DFT results

Calculations on the recoil ejection of F from the surface of initially bare Mo(110), then modified (added F: 21.5 per nm²) (kick along the outward normal to the F atom, which has 1 F-Mo bond to the surface and is outermost, 0.84 nm² cell at 0 K) with r2SCAN molecular dynamics (remark: this method missed its lab check on differences between elements' cohesive energies; from the kinematics of one elastic head-on hit from behind, so not a sputtering threshold) yield a kinematic minimum of the He ion energy for producing the threshold recoil of 9.72 eV, a kinematic minimum of the Ne ion energy for producing the threshold recoil of 5.59 eV, a kinematic minimum of the Ar ion energy for producing the threshold recoil of 6.39 eV, a kinematic minimum of the Kr ion energy for producing the threshold recoil of 9.27 eV, a kinematic minimum of the Xe ion energy for producing the threshold recoil of 12.6 eV and a minimum electron kinetic energy needed to reach the recoil threshold of 46.3 keV.